Computed values

tetragonal intermetallic Pd5Ag4Zn (P4/mmm, tetragonal), neutral missing Pd atom (site 3 of 3), pure-element reservoirs, 40-atom supercell by DFT-PBEsol => formation enthalpy 1.26 eV
tetragonal intermetallic RuIr4 (110) (I4/m, tetragonal), 17.1 Å thin film by r2SCAN+SOC => electron work function 4.99 eV
orthorhombic Ag3NbS2Se2 (Cmm2, orthorhombic), Sn incorporated on the Nb sublattice, 1 of 4 replaced by TASK => calculated largest eigenvalue gap in the neighborhood of the Fermi level 1.982 eV, calculated E_gap (HOMO-LUMO) 0.000 eV
monoclinic ordered Mg0.875Zn0.125O (Cm, monoclinic), S incorporated on the O sublattice (site 3 of 8), 1 of 32 replaced by SevenNet-0+D3(BJ) (machine-learned potential) => energy of substitution 3.13 eV
orthorhombic Ca3PdGe3 (calcium palladium germanide) (Cmcm, orthorhombic), neutral Ge interstitial, pure-element reservoirs, 28-atom supercell by MACE-MPA-0 (machine-learned potential) => formation enthalpy 1.01 eV
hexagonal Bi2O9Si3 (P63/m, hexagonal), Y incorporated on the Bi sublattice, 1 of 4 replaced by AM05 (remark: doubtful: it includes the strain energy of another functional's geometry) => energy of substitution -5.57 eV
tetragonal intermetallic TiAgAl2 (100) (I-4m2, tetragonal), 7.8 Å thin film by DFT-PBEsol => DOS near EF (about ±0.2 eV) 1.008 states/eV per atom
Pt3Cu2 (P-3m1) by SevenNet-0 (machine-learned potential) => enthalpy of formation -0.13 eV/atom
trigonal CMoNTi (P-3m1, trigonal), neutral Ti on the Mo site, pure-element reservoirs, 32-atom supercell by PET-MAD-S 1.6 (machine-learned potential) => formation enthalpy -1.62 eV
clinopyroxene CaGe2O6Zn (001), 7.9 Å thin film by DFT (LDA) => ionization potential (IP) 6.78 eV
tetragonal intermetallic LaTi2Ga4 (101) (I4/mmm, tetragonal), 12.7 Å thin film by mBEEF => electron work function 4.45 eV
orthorhombic ScAgSe2 (scandium silver selenide) (P212121, orthorhombic), (100) face, 6.0 Å thin film by DFT-r2SCAN => ionization potential (IP) 5.49 eV
tetragonal Cu2F2OSeSr2 (P4mm, tetragonal) by DFT-PBEsol => electron effective mass 0.27 m0
monoclinic AgZnInSe3 (silver zinc indium selenide) (Cm, monoclinic), (010) face, 4.1 Å thin film by DFT-r2SCAN => conduction band minimum below the vacuum level 3.85 eV
tetragonal C2Hf2N3Zr3 (001) (I4/mmm, tetragonal), 11.4 Å thin film by DFT-r2SCAN => DOS near EF (about ±0.2 eV) 0.330 states/eV per atom
trigonal CHfNbSn (11-20) (P-3m1, trigonal), 8.2 Å thin film by r2SCAN+SOC => electron work function 3.80 eV
hexagonal intermetallic Fe2Ni7 (P-62m, hexagonal), neutral missing Ni atom (11-fold site), Ni-rich limit, 27-atom supercell by MACE-MPA-0 (machine-learned potential) => formation enthalpy 1.40 eV
monoclinic B5H3O11Sr2 (C2, monoclinic), F incorporated on the O sublattice (site 6 of 6), 1 of 22 replaced by DFT (LDA) => calculated largest eigenvalue gap in the neighborhood of the Fermi level 4.075 eV, calculated E_gap (HOMO-LUMO) 0.000 eV
monoclinic Ru2O5 (ruthenium oxide) (C2/m, monoclinic), (100) face, 7.7 Å thin film by WC => surface energy 0.79 J/m^2
orthorhombic ordered Si0.5Ge0.5O2 (Cmmm, orthorhombic) by HSE06@PBE => calculated Eg^dir 5.047 eV
tetragonal intermetallic Ba2MgAg2 (P4/mbm, tetragonal), neutral Ag interstitial, pure-element reservoirs, 30-atom supercell by PET-MAD-S 1.6 (machine-learned potential) => formation enthalpy 0.21 eV
rhombohedral SrNi2Ge (strontium nickel germanide) (R-3m, rhombohedral) by MS-B86bl => DOS near EF (about ±0.2 eV) 0.608 states/eV per atom, average Fermi velocity 5.017 10⁵ m/s
tetragonal HfNb2N (hafnium niobium nitride) (P4/nmm, tetragonal), (100) face, 4.9 Å thin film by DFT-HSE06 => DOS near EF (about ±0.2 eV) 0.548 states/eV per atom
CdZn3O4 (Pmn21), S substituting for O (site 1 of 3), 1 in 16 by DFT-r2SCAN => lattice parameter a 6.723 Å, length of lattice vector b 5.853 Å, length of lattice vector c 5.360 Å, average of the 4 shortest interatomic distances from the doping site 2.343 Å, volume change per atom 3.096 %